{"formula": "substitutionally Ta-doped Σ5 (310)[001] symmetric tilt GB in fcc Cu", "case": "one tantalum atom for every 0.20 nm² of grain boundary, elongated normal to it at 0 K with transverse dimensions constrained, 40-site bicrystal of least width 3.6 Å, boundaries separated by 12 Å, strain based on the clean bicrystal's length, positive values tensile", "xc": "RPBE", "remark": "not fully relaxed", "axial stress at an applied strain of 23.25% [GPa]": 11.3, "axial stress at an applied strain of 24% [GPa]": 11.6}